Calculated properties

C5H5* → cyclo[CCHCHCHCH]* + H* on Co/Si-terminated CoSi(100) / optB88-vdW//rev-vdW-DF2 (remark: the same calculation in rev-vdW-DF2 missed its lab check; the barrier may be too low, as DFT didn't follow the whole path) / forward activation barrier from the adsorbed reactant: 1.32 eV
reaction Ta((CH3)3CNH)(NH2)* + H* → Ta(NH2)* + (CH3)3CNH2* on N-terminated ε-TaN(10-11) / r²SCAN+rVV10//rev-vdW-DF2 (remark: this method puts whole depositions too far uphill) / reaction energy for separately adsorbed reactants and products: 1.18 eV
amorphous InGaZnO4 of low density (5.24 g/cm³), Zn atom (bonded to 4 O; 3.61 Å from the defect) at interstitial H (charge -1; as a hydroxyl; nearest metals Zn at 2.6 Å, In at 2.7 Å, In at 2.7 Å, Ga at 3.0 Å and Ga at 3.3 Å) / r2SCAN (remark: not checked against measurements; a learned potential made the glass; metals trap two of the electrons, and in HSE06 such forms are almost never as stable as charge +1; includes a lasting rearrangement of the glass; without the cell's charged background, about 0.2 eV higher per unit of positive charge; with the core hole its sign may differ) / ΔE$_B$(Zn 1s, initial state) with respect to the pristine-film Zn average: 0.07 eV / initial-state ΔBE(Zn 1s) vs. the same atom without the defect: 0.09 eV
elementary step CH$_2$CHCHCHO* + O* → CH$_2$CHCHCO* + OH* on Rh(111) / harmonic transition-state theory on r²SCAN+rVV10//rev-vdW-DF2 (remark: the same calculation in rev-vdW-DF2 missed its lab check on barriers; the slab's lower magnetic state isn't used) / base-10 logarithm of the per-site forward rate constant in s⁻¹ at 200 °C and unit coverages: -0.2 / base-10 logarithm of the per-site forward rate constant in s⁻¹ at 300 °C and unit coverages: 2.2 / base-10 logarithm of the per-site forward rate constant in s⁻¹ at 400 °C and unit coverages: 3.8 / log10 of the reverse rate constant in s⁻¹ at 300 °C, per site at unit coverages: 1.1
cubic BP, point defect Cl$_\text{P}$ / DD-RSH-CAM (remark: unreliable, as a larger cell changes the relaxation energy greatly) / mean phonon energy of the q → q − 1 electron-capture transition with q = +2: 57 meV
rutile TiO2 in P42/mnm, Zn on Ti's site, charge 0, atom: O with 1 O at 1.48 Å and 2 Ti at 1.98 to 2.13 Å, 2.9 Å from the defect / HSE06 ΔSCF on r²SCAN geometries (remark: such values missed their lab check) / ΔBE(O 1s) vs. defect-free bulk: 2.43 eV
HfO$_2$ with the monoclinic P21/c structure and 3.12% cationic substitution by C, unstressed, disorder represented by a single Hf$_{31}$CO$_{64}$ quasirandom cell / r2SCAN (remark: not checked against measurements) / shortest lattice parameter of the pseudocubic cell: 5.131 Å / second-longest pseudocubic lattice parameter: 5.165 Å / longest pseudocubic lattice parameter: 5.304 Å
dissociation of adsorbed CCHCHCHCC into adsorbed CCCHCHCC and H on Mo(321) / rev-vdW-DF2 (remark: not checked against measurements) / reaction energy for separately adsorbed reactants and products: -0.13 eV
scission of surface-bound Sc(CH$_3$)I$_2$ into surface-bound ScI$_2$ and CH$_3$ on the Al/Sc termination of Al$_3$Sc(111) / optB88-vdW//rev-vdW-DF2 (remark: the same calculation in rev-vdW-DF2 missed its lab check) / forward activation barrier from the adsorbed reactant: 0.62 eV
amorphous SiO$_2$ with 4.1×10¹⁴ OH/cm², reaction Mo(cht)(CO)3 → Mo(cht)(CO)2* + CO (Mo(cht)(CO)3 = tricarbonyl(cycloheptatriene)molybdenum) at a full inhibitor layer of (dimethylamino)trimethylsilane (bound by SiMe3(NMe2) + H* → SiC3H9* + C2H7N; 2.8 per nm²), in-plane cell area 1.45 nm² / r²SCAN+rVV10 (remark: not checked against measurements; a spectator ligand has slipped on or left its metal; one patch of a glass that a learned potential made; the slab has a lower form) / E(adsorbed products) − E(separated reactants): 2.18 eV
amorphous MoO3 with 4.1 OH per nm² (a model of molybdenum's native oxide), reaction [C2H5O]* + Hf(NMe2)4 → NMe2* + [C2H5O]Hf(NMe2)3 (Hf(NMe2)4 = tetrakis(dimethylamido)hafnium) at a full inhibitor layer of ethanol (bound by EtOH + OH* → C2H5O* + H2O; 3.4 per nm²), less one molecule per cell,, 1.46 nm² cell, gas at 10 Pa / transition-state theory on rev-vdW-DF2//r²SCAN+rVV10 (remark: not checked against measurements; a higher saddle may lie on the way; a structure isn't fully relaxed; from a constrained structure, not a true saddle; its electronic state is in doubt; one patch of a glass that a learned potential made; with estimated vibrations) / common logarithm of the forward reaction rate coefficient (per second, from the adsorbed state) at 250 °C: 9.7
wurtzite GaN in P6$_3$mc, Fe$_\text{Ga}$–Vac$_\text{N}$ complex, charge 0, spin 2, about Cs symmetry, nucleus: Fe with 3 N at 1.99 to 2.03 Å, part of the defect and with the most spin / HSE06 (remark: transition-metal guests' couplings missed their lab check; the orbital term is left out, and may be large) / principal value of A(⁵⁷Fe) closest to zero: -0.03 MHz / intermediate-magnitude eigenvalue of the iron-57 hyperfine A-tensor: -15.9 MHz / largest-magnitude principal value of the ⁵⁷Fe hyperfine tensor: -17.2 MHz / core polarisation contribution to the ⁵⁷Fe Fermi contact coupling: -29.9 MHz
amorphous HfO$_2$ after F-for-OH substitution at 5.0 nm⁻², from an initial OH coverage of 6.7 nm⁻², 1.20 nm² slab cell / HSE06//r²SCAN+rVV10 (remark: a rebuilt layer, which a real surface needn't reach; one patch of a glass that a learned potential made) / E$_{VBM}$ − E$_{vac}$ for the upper half of the slab: -7.83 eV / lowest empty level of the top half of the slab, measured from vacuum: -2.22 eV
YRuSi in Pnma, at the r2SCAN equilibrium geometry, lattice constants ordered b < a < c / LAK + Boltzmann transport with a constant mean free path (remark: the same calculation in r2SCAN missed its lab check; so anisotropic that a polycrystal's value can lie far from the mean) / 1/(e·abs(mean R$_H$)) at 295 K: 0.939 ×10²² cm⁻³ / 295 K Hall mobility per nm of MFP: 3.87 cm² V⁻¹ s⁻¹
Ga$_2$O$_3$ in C2/m, β-Ga2O3 structure type with b < c < a and β = 104°, under (001) biaxial tension, equal in-plane strains, zero out-of-plane normal stress / r2SCAN / biaxial modulus in the linear elastic regime: 367 GPa
O dangling bond (backed by one Si) near the interface of SiO2 on Si0.75Ge0.25(110) strained to Si, 5.8 Å deep in a-SiO$_2$, measured from interface 1 / HISS (remark: one site in one model; shallow levels aren't counted) / equilibrium defect charge state across the full band gap of Si$_{0.75}$Ge$_{0.25}$: -1 e
amorphous ternary oxide containing gallium and zinc in a mole ratio of 2 to 1, Ga atom (neighbours O at 1.85, 1.88, 1.91 and 1.97 Å; nearest metal Ga at 3.08 Å; 3.93 Å from the defect) at an O vacancy (charge +1; the missing O was bonded to 3 Ga; nearest metals Ga at 1.6 Å, Ga at 1.8 Å, Ga at 1.9 Å, Ga at 3.3 Å and Zn at 3.5 Å) / r2SCAN (remark: a learned potential made the glass; it may ionize in a larger cell; this form is never the stable one in HSE06) / N$_s$↑ − N$_s$↓ in the atom's PAW sphere: 0.012 electrons / p component of the local spin magnetization in the PAW sphere: 0.006 electrons / d contribution to the atomic spin moment inside the PAW sphere: 0.000 electrons
β-ZrF$_4$(100) with one added ZrF$_4$ unit, reaction Zr* + F* + Si(CH3)3(OCH3)(g) → Zr(OCH3)* + SiF(CH3)3(g) at the added Zr atom (originally bonded to 6 F), 1.54 nm² slab cell / ωB97M-V//r²SCAN+rVV10 (remark: not checked against measurements; a state may be metastable) / ΔE$_{rxn}$ for the ligand-uptake step: -0.49 eV
neutral Na atom interacting with a neutral P atom in vacuum, energies in the center-of-mass system, collision at zero impact parameter, lowest state found / scalar-relativistic CCSD(T) (remark: not checked against measurements) / distance of closest approach r$_0$ at E = 1 eV: 1.952 Å / distance of closest approach r$_0$ at E = 3 eV: 1.759 Å / distance of closest approach r$_0$ at E = 10 eV: 1.409 Å / distance of closest approach r$_0$ at E = 30 eV: 1.076 Å / distance of closest approach r$_0$ at E = 100 eV: 0.793 Å / distance of closest approach r$_0$ at E = 300 eV: 0.586 Å
scission of surface-bound Ir(C$_2$H$_4$)$_2$ into surface-bound Ir(C$_2$H$_4$) and C$_2$H$_4$ on the Al/Ir termination of IrAl(110) / harmonic transition-state theory on r²SCAN+rVV10//rev-vdW-DF2 (remark: the same calculation in rev-vdW-DF2 missed its lab check on barriers) / base-10 logarithm of the forward reaction rate constant in s⁻¹ at 200 °C: 5.6 / base-10 logarithm of the forward reaction rate constant in s⁻¹ at 300 °C: 6.9 / base-10 logarithm of the forward reaction rate constant in s⁻¹ at 400 °C: 7.8 / log10 of the reverse rate constant in s⁻¹ at 300 °C, per site at unit coverages: 4.9
reaction Al(dmap)(CH3)2* → Al(dmap)(CH3)* + CH3* on Cu(111), dmap: 1-dimethylamino-2-propoxide / harmonic transition-state theory on RPBE//rev-vdW-DF2 (remark: the reactant is unbound in this method, so this means little) / base-10 logarithm of the forward reaction rate constant in s⁻¹ at 200 °C: 2.1 / base-10 logarithm of the forward reaction rate constant in s⁻¹ at 300 °C: 3.8 / base-10 logarithm of the forward reaction rate constant in s⁻¹ at 400 °C: 5.0
hydroxylated α-Al$_2$O$_3$(0001) surface with 15.3 bridging OH groups per nm², N atom (in C3H8HfN; bonded to 2 C and Hf) of the adsorbed product of the step O-H* + (O)2Hf(NEtMe)2* → (O)3Hf(NEtMe)* + HNEtMe (earlier: Hf(NEtMe)4 binds at O-H and loses NEtMe as HNEtMe, then the grafted group loses NEtMe as HNEtMe to another O-H), adsorption density 0.73 nm⁻² / r²SCAN ΔSCF on r²SCAN+rVV10 geometries (remark: not checked against measurements; the product may have lower forms) / N 1s core-electron binding energy (CEBE) relative to that of N with 2 C and one Hf as bonded neighbors in the free TEMAH molecule: -1.12 eV / ΔBE_initial-state(N 1s) vs. N bonded to 2 C and Hf in Hf(NEtMe)4(g): -0.63 eV / N 1s final-state shift vs. N bonded to 2 C and Hf in TEMAHf vapor: -0.49 eV
Ta-site Mo in amorphous Ta$_2$N, site average / PBEsol on r²SCAN geometries (remark: not checked against measurements; a learned potential made the glass; sites were chosen for an easy hop of the host's atom) / defect-pair binding energy with a neighbouring V_Ta (positive: attractive, negative: repulsive): -0.13 eV / E$_m$ into a neighbouring V_Ta: 0.54 eV / excess activation energy of vacancy-mediated hopping over Ta's own (hop barrier difference less vacancy binding): -0.01 eV
the gas-phase silylation TaF5 + SiHCl3 → Ta(SiCl3)F4 + HF / ωB97X-D3(BJ) / activation entropy at 298 K and 1 bar relative to the separated reactants on the singlet surface: -171.6 J/(mol K) / zero-point energy of the singlet transition state relative to the separated reactants: -1.3 kJ/mol